Relaxed structures from a DFT study of an O vacancy near the interface of Al2O3 on In0.5Ga0.5As(110)

They can include metastable forms and reference structures, such as a clean host or a free molecule. Learned potentials proposed many of the starting structures, and made any amorphous part.

A periodic cell (Al60As54Ga30H4In24O89, charge +2), relaxed in r2SCAN:
261
Lattice="11.849 0 0 0 12.4576 0 0.4713 -0.3127 30.4117" pbc="T T T"
As 1.596 4.073 0.158
As 1.564 8.181 0.198
As 7.349 8.22 0.165
As 1.556 12.374 0.34
As 7.796 4.076 0.42
Ga 3.032 6.144 0.498
Ga 9.063 1.852 0.637
Ga 8.873 6.396 0.643
Ga 8.921 9.993 0.724
Ga 2.678 10.246 0.817
As 7.709 12.241 0.799
Ga 2.665 2.034 0.904
H 8.497 12.257 2.092
In 0.171 4.101 2.361
In 0.218 8.185 2.442
In 6.029 8.18 2.444
In 6.069 4.13 2.47
In 0.121 12.316 2.527
As 10.449 1.996 2.639
As 4.407 2.085 2.622
As 4.397 6.139 2.578
As 10.386 6.165 2.569
As 4.37 10.22 2.594
As 10.399 10.208 2.669
In 5.798 12.368 2.674
Ga 8.946 2.009 4.633
As 1.656 4.111 4.574
As 7.61 4.095 4.606
Ga 3.085 6.148 4.65
Ga 8.981 6.173 4.632
As 1.698 8.209 4.617
As 7.583 8.228 4.588
As 1.693 12.386 4.642
Ga 3.018 2.044 4.689
Ga 3.029 10.294 4.67
Ga 8.938 10.3 4.669
As 7.553 12.389 4.662
In 11.914 4.108 6.649
In 11.921 -0.043 6.689
As 10.319 2.026 6.705
In 6.005 4.106 6.685
As 4.406 6.174 6.732
As 10.318 6.18 6.724
In 6.005 8.244 6.68
In 11.909 8.256 6.654
As 4.413 10.326 6.713
As 10.318 10.34 6.732
In 5.985 -0.038 6.754
As 4.392 2.04 6.758
Ga 3.013 10.354 8.732
As 1.652 -0.023 8.793
As 7.61 -0.016 8.819
Ga 3.007 2.063 8.806
Ga 8.965 2.063 8.772
As 1.64 4.132 8.769
As 7.595 4.122 8.785
Ga 3.006 6.209 8.755
Ga 8.95 6.2 8.789
As 1.638 8.284 8.76
As 7.606 8.28 8.777
Ga 8.96 10.357 8.796
In 11.901 4.156 10.848
As 4.413 6.224 10.795
In 6.011 8.285 10.842
In 11.87 8.292 10.82
As 4.43 10.369 10.761
In 5.993 0.011 10.864
In 11.895 -0.005 10.859
As 4.392 2.079 10.895
As 10.3 2.079 10.871
In 5.999 4.152 10.853
As 10.281 6.213 10.902
As 10.279 10.381 10.908
Ga 3.011 10.337 12.729
Ga 3.092 6.255 12.84
As 1.7 -0.017 12.921
Ga 2.994 2.112 12.927
Ga 8.932 2.184 12.926
As 1.701 4.208 12.91
As 1.665 8.282 12.865
As 7.604 0.061 13.007
As 7.524 4.21 13.011
Ga 8.946 6.266 12.996
As 7.519 8.294 13.007
Ga 8.882 10.348 12.959
In 5.645 0.075 14.676
As 4.379 10.303 14.794
In 11.803 -0.036 14.852
As 10.457 2.169 14.863
In 11.949 8.426 14.947
In 11.998 4.248 14.99
As 4.321 6.28 14.988
As 10.387 6.305 15.047
As 10.24 10.373 15.004
In 5.927 4.195 15.114
As 4.227 2.184 15.17
In 6.048 8.261 15.193
Ga 2.801 10.435 16.62
Ga 2.603 6.504 16.737
As 7.875 4.083 16.953
As 1.418 0.028 17.087
Ga 2.607 2.192 17.098
Ga 9.559 2.244 17.122
Ga 9.037 6.262 17.121
As 1.355 8.566 17.241
As 1.365 4.371 17.322
As 7.627 8.317 17.302
Ga 9.507 10.187 17.363
H 4.067 11.016 17.636
As 8.888 0.14 18.208
H 7.233 3.988 18.31
O 3.615 6.605 18.33
O 10.667 2.946 18.537
O 3.621 1.558 18.719
Al 3.815 12.237 18.782
O 9.996 5.801 18.92
O 5.149 4.105 19.148
Al 12.137 -0.118 19.233
Al 11.303 4.586 19.188
O 10.463 0.425 19.251
Al 3.932 5.289 19.421
O 5.158 8.988 19.444
O 5.487 12.093 19.354
Al 3.891 7.827 19.582
Al 10.173 9.147 19.591
Al 7.034 8.618 19.744
Al 4.189 2.71 19.96
O 8.795 8.045 19.952
Al 10.86 2.018 20.134
O 0.525 10.904 20.146
O 3.346 11.048 20.088
O 0.771 1.344 20.241
O 2.902 4.058 20.176
Al 9.009 6.344 20.322
O 7.084 10.323 20.266
Al 5.197 10.544 20.318
O 6.059 2.311 20.428
Al 6.403 4.051 20.436
O 0.799 5.644 20.416
O 2.358 8.304 20.352
Al 6.346 0.607 20.536
O 7.425 5.513 20.515
O 4.571 6.512 20.541
O 11.441 8.426 20.639
Al 1.977 10.062 20.584
O 10.855 3.75 20.768
O 9.903 10.437 20.818
Al 0.917 7.331 20.955
O 7.951 0.349 21.217
Al 8.352 11.064 21.223
O 3.598 2.001 21.527
Al 1.803 4.57 21.478
O 6.739 7.957 21.467
Al 1.867 1.687 21.609
Al 5.975 6.353 21.633
O 10.325 1.343 21.76
O 5.309 0.22 21.906
O 5.569 4.524 21.917
O 9.861 6.093 21.898
Al 11.335 10.009 21.864
O 5.054 10.096 22.082
O 1.33 9.834 22.211
Al 10.186 4.341 22.276
Al 8.554 1.497 22.436
O 1.214 3.137 22.38
O 8.749 3.348 22.644
O 0.686 7.014 22.745
Al 6.551 9.26 22.673
O 1.396 0.468 22.824
Al 4.969 1.824 22.845
O 2.743 5.329 22.762
O 7.851 10.471 22.779
Al 11.387 0.494 22.905
Al 10.747 7.222 23.041
Al 4.744 11.519 23.141
O 5.249 6.564 23.209
O 10.589 8.934 23.16
O 11.07 11.294 23.214
O 6.769 1.999 23.271
Al 4.501 4.941 23.418
O 11.254 4.441 23.663
Al 2.006 9.544 23.767
O 8.963 0.484 23.888
O 2.954 8.085 23.941
O 4.123 0.647 24.032
O 4.443 3.248 23.973
Al 2.065 6.513 23.952
Al 7.568 3.382 24.061
O 3.23 10.813 24.123
Al 0.609 3.038 24.175
O 6.129 11.589 24.207
O 11.334 1.625 24.262
O 6.152 8.679 24.275
Al 7.895 11.5 24.343
Al 2.348 0.506 24.36
Al 4.598 7.58 24.478
O 10.197 6.726 24.639
Al 10.741 10.086 24.576
O 2.135 2.201 24.835
O 6.705 4.664 24.753
O 0.736 9.709 24.943
O 3.715 5.898 24.966
Al 9.798 1.477 25.112
O 8.893 10.244 25.074
O 8.793 2.926 25.322
Al 11.301 5.32 25.251
O 0.983 6.344 25.41
Al 3.745 2.692 25.499
Al 5.698 0.174 25.566
O 12.16 3.795 25.784
Al 3.243 10.908 25.945
O 2.101 -0.203 25.977
O 7.454 0.103 25.992
Al 6.583 8.444 25.986
O 7.562 6.936 26.093
Al 9.321 6.99 26.172
O 4.854 8.092 26.219
O 4.945 1.618 26.344
Al 6.831 5.279 26.376
O 10.802 10.245 26.408
O 4.846 11.274 26.418
O 3.051 3.873 26.705
Al 3.83 5.512 26.713
O 10.244 5.587 26.744
O 10.102 1.4 26.81
Al 0.652 9.857 26.796
O 2.515 9.614 26.865
Al 9.024 10.024 26.856
O 7.13 9.743 27.041
Al 8.959 2.983 27.139
Al 1.359 3.601 27.196
Al 1.209 6.739 27.166
O 5.4 5.402 27.253
O 9.464 8.297 27.341
O 7.753 4.258 27.503
O 2.918 6.863 27.476
O 12.161 8.187 27.605
Al 3.736 8.468 27.583
Al 7.843 0.215 27.72
Al 1.756 0.283 27.748
O 0.942 1.925 27.759
Al 5.729 10.598 27.845
O 0.762 5.172 27.935
O 0.526 11.421 27.944
O 9.085 11.431 28.002
Al 4.906 1.16 28.168
Al 11.09 1.808 28.215
O 7.976 1.893 28.175
O 3.352 0.48 28.304
O 10.378 3.437 28.298
Al 10.872 5.128 28.343
O 6.205 -0.209 28.37
O 4.692 9.465 28.616
Al 10.691 8.178 28.664
Al 6.942 3.258 28.841
Al 10.75 11.433 28.784
O 5.405 2.549 29.024
O 10.523 6.513 29.364
O 10.697 0.671 29.477
O 10.6 9.764 29.499
H 4.579 5.845 29.772

A periodic cell (Al60As54Ga30H4In24O89), relaxed in r2SCAN:
261
Lattice="11.849 0 0 0 12.4576 0 0.4713 -0.3127 30.4117" pbc="T T T"
As 1.607 4.038 0.191
As 1.596 8.149 0.223
As 7.379 8.219 0.185
As 7.824 4.073 0.412
As 1.566 12.32 0.372
Ga 3.058 6.101 0.522
Ga 9.103 1.853 0.623
Ga 8.909 6.395 0.642
Ga 8.953 10.007 0.719
As 7.738 12.242 0.81
Ga 2.666 1.985 0.929
Ga 2.696 10.209 0.882
H 8.517 12.261 2.108
In 0.2 4.059 2.406
In 6.103 4.084 2.49
In 0.247 8.147 2.471
In 6.063 8.14 2.475
As 4.426 2.04 2.64
As 4.427 6.094 2.602
As 10.409 6.128 2.581
As 4.399 10.177 2.648
In 0.148 12.278 2.573
As 10.465 1.958 2.657
As 10.419 10.171 2.681
In 5.829 12.329 2.715
As 1.679 4.05 4.621
As 7.632 4.029 4.638
As 7.603 8.165 4.625
Ga 8.976 1.945 4.681
Ga 3.05 1.985 4.732
Ga 3.117 6.085 4.688
Ga 9.006 6.111 4.659
As 1.724 8.149 4.651
Ga 3.059 10.236 4.738
Ga 8.966 10.236 4.699
As 1.715 12.328 4.693
As 7.576 12.326 4.707
In 6.042 4.023 6.748
In 11.938 4.025 6.71
As 10.339 6.099 6.75
In 6.03 8.165 6.737
In 11.937 8.175 6.701
As 10.336 1.944 6.768
As 4.415 1.961 6.803
As 4.432 6.088 6.773
As 4.434 10.249 6.788
As 10.338 10.259 6.763
In 6.018 12.341 6.824
In 11.945 12.334 6.755
As 1.65 4.032 8.832
Ga 3.039 6.1 8.818
Ga 8.986 6.101 8.839
As 1.666 8.179 8.8
As 7.628 8.178 8.826
Ga 3.039 10.253 8.835
Ga 8.978 10.267 8.842
Ga 3.025 1.966 8.868
Ga 8.985 1.952 8.869
As 7.621 4.022 8.853
As 1.671 12.335 8.858
As 7.611 12.342 8.905
As 4.395 1.964 10.943
In 6.027 4.009 10.948
In 11.917 4.02 10.938
As 4.437 6.095 10.855
As 10.311 6.1 10.941
In 6.033 8.173 10.913
In 11.909 8.193 10.878
As 4.448 10.251 10.868
As 10.297 10.271 10.938
In 11.918 12.341 10.943
In 5.999 -0.098 10.99
As 10.301 1.952 10.989
Ga 3.067 6.116 12.889
As 1.711 8.198 12.911
Ga 3.138 10.246 12.943
As 1.705 4.047 12.999
Ga 8.879 6.079 12.99
As 7.55 8.182 13.049
Ga 8.862 10.312 12.979
As 1.782 12.318 12.966
Ga 8.929 1.933 13.095
Ga 3.09 1.984 13.055
As 7.519 4.007 13.114
As 7.488 -0.087 13.153
In 11.782 8.19 14.823
In 11.937 12.251 14.912
As 4.292 6.148 15.01
As 10.265 6.09 15.014
As 4.451 10.316 15.05
As 10.25 10.272 14.996
As 10.487 1.927 15.082
In 11.935 4.077 15.058
As 4.38 1.966 15.22
In 5.965 8.176 15.175
In 5.925 4.089 15.278
In 6.183 -0.06 15.516
Ga 2.503 6.37 16.695
Ga 2.763 9.839 16.756
Ga 2.711 2.163 17.046
As 7.932 3.878 17.01
Ga 8.933 6.126 17.126
As 1.004 8.226 17.127
Al 9.055 10.223 17.171
As 1.78 12.247 17.193
As 7.53 8.182 17.292
Ga 9.652 1.701 17.414
As 1.351 4.246 17.353
As 7.869 -0.035 17.591
H 3.565 9.602 18.117
O 3.549 6.695 18.248
H 7.32 3.847 18.409
O 10.486 3.059 18.561
O 3.578 1.721 18.776
Al 3.608 -0.05 18.904
O 10.621 0.649 18.893
O 9.952 5.862 18.914
O 5.101 4.245 19.079
Al 0.338 -0.032 19.152
Al 11.236 4.633 19.154
Ga 10.17 9.359 19.318
O 5.309 12.136 19.261
Al 3.891 5.432 19.392
Al 3.836 8 19.416
O 5.201 9.062 19.493
Al 7.022 8.72 19.759
Al 10.908 2.063 20.048
Al 4.178 2.878 19.959
O 8.741 8.16 19.957
O 0.485 11.004 20.115
O 0.837 1.418 20.213
O 2.884 4.191 20.174
O 7.04 10.455 20.241
O 3.295 11.155 20.189
Al 6.32 0.683 20.336
O 6.034 2.411 20.346
Al 6.397 4.163 20.307
Al 8.983 6.475 20.291
O 2.304 8.416 20.264
Al 5.149 10.634 20.308
O 0.767 5.759 20.367
O 7.393 5.631 20.485
O 4.519 6.684 20.465
O 11.38 8.532 20.645
Al 1.916 10.146 20.567
O 10.966 3.797 20.766
O 9.888 10.615 20.797
Al 0.875 7.445 20.88
O 7.935 0.477 21.055
Al 8.33 11.189 21.159
Al 1.737 4.676 21.429
O 3.622 2.111 21.514
Al 5.925 6.46 21.548
O 6.729 8.049 21.477
O 10.335 1.347 21.645
Al 1.898 1.781 21.58
O 5.347 0.299 21.805
O 5.492 4.61 21.791
Al 11.266 10.069 21.802
O 9.851 6.163 21.857
O 5.039 10.175 22.078
Al 10.214 4.421 22.211
O 1.279 9.907 22.186
Al 8.564 1.565 22.317
O 1.241 3.218 22.362
O 8.796 3.401 22.576
Al 6.549 9.361 22.646
O 2.697 5.421 22.718
O 0.67 7.113 22.703
O 7.84 10.589 22.731
O 1.424 0.542 22.777
Al 11.416 0.551 22.813
Al 5.011 1.917 22.756
Al 10.728 7.318 22.974
Al 4.761 11.629 23.064
O 6.788 2.093 23.193
O 5.229 6.618 23.153
O 10.548 9.022 23.154
O 11.08 11.376 23.205
Al 4.439 5.015 23.299
O 11.266 4.518 23.612
Al 1.988 9.639 23.719
O 8.94 0.576 23.807
O 4.468 3.346 23.925
Al 2.041 6.618 23.899
O 2.948 8.187 23.908
O 4.16 0.743 23.969
Al 7.615 3.451 23.987
Al 0.619 3.104 24.115
O 3.195 10.939 24.075
O 11.335 1.7 24.168
O 6.155 8.742 24.241
O 6.121 11.663 24.166
Al 2.379 0.555 24.305
Al 7.893 11.594 24.284
Al 4.592 7.644 24.419
Al 10.743 10.177 24.543
O 10.197 6.796 24.587
O 6.799 4.744 24.702
O 2.144 2.255 24.794
O 3.689 5.986 24.911
O 0.74 9.79 24.925
Al 9.812 1.54 25.029
O 8.898 10.359 25.046
Al 11.304 5.395 25.189
O 8.819 2.989 25.269
Al 3.754 2.769 25.431
O 0.978 6.421 25.377
Al 5.681 0.251 25.512
O 12.16 3.861 25.727
O 2.125 -0.121 25.948
O 7.438 0.188 25.947
Al 6.578 8.499 25.944
Al 3.237 10.968 25.896
O 7.567 7.003 26.069
Al 9.326 7.055 26.117
O 4.849 8.148 26.172
O 4.922 1.681 26.309
Al 6.853 5.333 26.326
O 10.803 10.304 26.397
O 4.837 11.344 26.378
O 3.054 3.943 26.649
Al 3.832 5.583 26.642
O 10.121 1.445 26.735
O 10.255 5.656 26.696
O 2.52 9.679 26.833
Al 0.656 9.913 26.767
Al 9.019 10.088 26.816
O 7.128 9.803 26.998
Al 8.968 3.034 27.076
Al 1.363 3.657 27.124
Al 1.213 6.791 27.132
O 5.404 5.455 27.175
O 9.465 8.355 27.3
O 2.923 6.92 27.446
O 7.764 4.308 27.47
Al 3.741 8.526 27.534
O 12.171 8.242 27.586
Al 7.835 0.271 27.669
Al 1.768 0.355 27.695
O 0.945 1.99 27.714
Al 5.725 10.66 27.795
O 0.773 5.215 27.898
O 0.541 11.49 27.913
O 9.075 11.488 27.971
Al 4.897 1.227 28.131
O 8.005 1.942 28.132
Al 11.088 1.855 28.154
O 10.383 3.487 28.237
O 6.2 -0.149 28.329
O 3.34 0.559 28.317
Al 10.877 5.178 28.289
Al 10.686 8.224 28.623
O 4.704 9.515 28.567
Al 10.752 11.478 28.735
Al 6.977 3.299 28.81
O 5.433 2.605 28.981
O 10.53 6.555 29.325
O 10.705 0.72 29.428
O 10.601 9.809 29.465
H 4.596 5.799 29.786

A periodic cell (Al60As54Ga30H4In24O89, charge +2), relaxed in r2SCAN:
261
Lattice="11.849 0 0 0 12.4576 0 0.4713 -0.3127 30.4117" pbc="T T T"
As 1.601 4.09 0.162
As 1.571 8.193 0.207
As 7.35 8.242 0.177
As 1.56 12.387 0.34
As 7.8 4.098 0.412
Ga 3.042 6.157 0.506
Ga 9.068 1.877 0.631
Ga 8.877 6.419 0.647
Ga 8.924 10.018 0.727
Ga 2.679 10.26 0.83
As 7.711 12.264 0.787
Ga 2.669 2.048 0.908
H 8.497 12.28 2.082
In 0.179 4.114 2.369
In 6.08 4.142 2.478
In 0.226 8.196 2.455
In 6.034 8.193 2.459
In 0.128 12.332 2.533
As 10.452 2.01 2.642
As 4.413 2.097 2.627
As 4.404 6.149 2.591
As 10.391 6.178 2.575
As 4.373 10.233 2.606
As 10.407 10.222 2.671
In 5.805 12.381 2.673
Ga 8.956 2.016 4.648
As 1.662 4.118 4.587
As 7.616 4.101 4.623
Ga 8.987 6.179 4.643
As 1.705 8.213 4.635
As 7.592 8.235 4.601
Ga 3.029 2.053 4.701
Ga 3.095 6.153 4.669
Ga 3.036 10.301 4.687
Ga 8.95 10.307 4.676
As 1.7 12.395 4.652
As 7.565 12.395 4.656
In 5.999 -0.037 6.746
In 11.927 -0.037 6.702
As 10.322 2.032 6.735
In 6.025 4.108 6.719
In 11.92 4.111 6.665
As 10.323 6.18 6.739
In 6.022 8.245 6.701
In 11.918 8.253 6.678
As 4.425 10.325 6.728
As 10.329 10.34 6.743
As 4.406 2.044 6.77
As 4.422 6.174 6.755
Ga 3.023 10.341 8.747
As 1.673 -0.025 8.797
As 7.615 -0.024 8.812
Ga 3.014 2.073 8.816
Ga 8.969 2.056 8.815
As 1.65 4.137 8.782
As 7.598 4.122 8.84
Ga 3.029 6.203 8.786
Ga 8.974 6.189 8.82
As 1.651 8.273 8.785
As 7.623 8.267 8.802
Ga 8.968 10.355 8.809
In 5.953 0.015 10.819
As 4.434 10.34 10.773
In 11.919 -0.007 10.86
As 4.39 2.092 10.905
As 10.328 2.074 10.918
In 11.947 4.129 10.887
In 6.016 4.151 10.937
As 4.4 6.226 10.859
As 10.322 6.193 10.932
In 6.032 8.271 10.873
In 11.901 8.281 10.86
As 10.314 10.371 10.914
Ga 3.091 10.317 12.797
As 1.766 -0.053 12.894
As 7.532 0.086 12.908
Ga 3.057 6.207 12.907
Ga 8.826 10.443 12.887
Ga 3.11 2.047 13.015
Ga 8.958 2.109 12.986
As 1.731 4.127 12.967
Ga 8.958 6.25 13.004
As 1.633 8.312 12.967
As 7.567 8.304 13.023
As 7.572 4.176 13.092
In 11.94 -0.005 14.85
As 4.524 10.365 14.801
As 10.498 2.132 14.999
In 12.019 4.247 15.04
As 4.355 6.182 15.001
As 10.349 6.292 15.101
In 6.002 8.203 15.141
In 11.881 8.439 15.079
As 9.986 10.673 15.103
In 6.199 -0.078 15.151
As 4.421 1.99 15.201
In 5.994 4.08 15.231
Ga 2.932 10.442 16.593
Ga 2.625 6.518 16.707
As 8.421 11.962 16.713
Ga 2.74 2.237 17.039
As 1.555 0.05 17.078
As 7.976 3.69 17.082
Ga 9.005 5.959 17.173
As 1.438 4.399 17.326
As 7.463 7.913 17.328
As 1.409 8.635 17.252
Ga 9.86 1.818 17.383
Ga 9.21 9.702 17.372
H 4.143 10.981 17.667
O 3.586 6.674 18.329
O 10.762 3.095 18.541
H 7.338 3.789 18.458
Al 3.805 -0.174 18.74
O 3.648 1.612 18.721
O 10.532 0.699 18.923
O 9.999 5.827 18.957
Al 12.124 -0.015 19.15
O 5.121 4.175 19.123
Al 11.36 4.675 19.232
O 5.488 12.149 19.345
Al 3.897 5.346 19.408
O 5.148 9.021 19.421
Al 3.869 7.881 19.584
Al 10.14 9.153 19.603
Al 7.004 8.61 19.744
Al 4.176 2.776 19.954
O 8.766 8.071 19.998
Al 10.93 2.096 20.089
O 0.493 10.994 20.07
O 3.342 11.097 20.057
O 0.816 1.391 20.235
O 2.881 4.11 20.178
O 7.092 10.341 20.181
Al 8.99 6.372 20.336
O 2.34 8.377 20.345
Al 5.192 10.582 20.271
O 6.036 2.372 20.397
Al 6.381 4.108 20.397
O 0.799 5.712 20.409
O 7.403 5.562 20.526
O 4.535 6.562 20.545
Al 1.94 10.145 20.529
Al 6.273 0.676 20.557
O 11.433 8.481 20.63
O 10.916 3.799 20.802
O 9.896 10.501 20.768
Al 0.918 7.399 20.958
O 7.937 0.408 21.069
Al 8.332 11.113 21.147
O 3.605 2.072 21.535
Al 1.785 4.613 21.48
O 6.698 8.001 21.468
Al 1.884 1.733 21.608
Al 5.947 6.39 21.629
O 10.331 1.327 21.662
Al 11.309 10.067 21.841
O 5.277 0.278 21.919
O 5.532 4.562 21.89
O 9.853 6.131 21.905
O 5.055 10.158 22.044
O 1.305 9.914 22.168
Al 8.57 1.524 22.343
Al 10.196 4.384 22.278
O 1.223 3.176 22.39
O 8.771 3.361 22.605
O 0.677 7.077 22.743
Al 6.537 9.318 22.656
O 7.831 10.546 22.717
O 1.405 0.507 22.815
O 2.722 5.381 22.756
Al 11.397 0.537 22.852
Al 4.953 1.885 22.854
Al 10.736 7.271 23.037
O 10.565 8.985 23.133
Al 4.726 11.557 23.127
O 6.759 2.045 23.215
O 5.24 6.593 23.213
O 11.056 11.346 23.188
Al 4.472 4.981 23.398
O 11.258 4.494 23.663
Al 1.986 9.596 23.722
O 8.94 0.533 23.819
O 2.942 8.14 23.911
O 4.124 0.694 24.049
O 4.433 3.299 23.985
Al 7.576 3.407 24.017
Al 2.053 6.565 23.953
O 3.215 10.86 24.095
O 11.311 1.676 24.203
Al 0.604 3.078 24.171
O 6.113 11.616 24.189
O 6.136 8.728 24.254
Al 7.88 11.554 24.302
Al 2.343 0.544 24.359
Al 4.581 7.625 24.461
Al 10.729 10.135 24.548
O 10.197 6.78 24.637
O 6.735 4.7 24.714
O 2.123 2.236 24.839
O 0.727 9.755 24.911
O 3.683 5.951 24.955
O 8.88 10.302 25.037
Al 9.781 1.508 25.064
O 8.788 2.958 25.288
Al 11.298 5.365 25.251
O 0.973 6.391 25.412
Al 5.676 0.214 25.543
Al 3.734 2.731 25.505
O 12.149 3.832 25.781
Al 3.229 10.936 25.923
O 2.09 -0.175 25.968
O 7.444 0.155 25.954
Al 6.57 8.48 25.963
O 7.551 6.975 26.07
Al 9.309 7.03 26.162
O 4.841 8.132 26.2
O 4.939 1.658 26.34
Al 6.832 5.308 26.34
O 10.79 10.274 26.376
O 4.831 11.309 26.397
O 3.037 3.915 26.703
Al 3.816 5.553 26.698
O 10.23 5.626 26.734
O 10.1 1.429 26.764
O 2.502 9.643 26.844
Al 0.639 9.89 26.772
Al 9.012 10.065 26.823
O 7.121 9.784 27.01
Al 8.953 3.016 27.103
Al 1.346 3.636 27.195
O 5.394 5.431 27.206
Al 1.199 6.778 27.172
O 9.448 8.34 27.327
O 7.747 4.29 27.478
O 2.911 6.9 27.476
O 12.147 8.227 27.597
Al 3.727 8.506 27.568
Al 1.748 0.312 27.741
Al 7.836 0.251 27.685
O 0.932 1.954 27.747
Al 5.721 10.635 27.82
O 0.748 5.208 27.933
O 0.511 11.451 27.926
O 9.078 11.467 27.972
O 7.98 1.925 28.148
Al 4.901 1.197 28.159
Al 11.074 1.834 28.182
O 6.201 -0.173 28.34
O 3.344 0.52 28.295
O 10.37 3.466 28.267
Al 10.855 5.16 28.332
O 4.688 9.502 28.595
Al 10.673 8.215 28.652
Al 6.95 3.288 28.824
Al 10.736 11.465 28.773
O 5.412 2.581 29.015
O 10.51 6.548 29.352
O 10.687 0.704 29.453
O 10.588 9.798 29.49
H 4.59 5.857 29.78
